Calculated properties

α-cristobalite SiO2(101) with 4.9 single silanols per nm², F atom (bonded to Si of the surface) of reacted F2 (split into F (on Si) and FHO (with OH from the slab, with no bond to the surface)), coverage 0.61 per nm² / r2SCAN+rVV10 (remark: other products may be lower) / d(F–Si_surf) 1.57 Å / height along the surface normal, measured from the adsorbate-free slab's topmost heavy atom 0.0 Å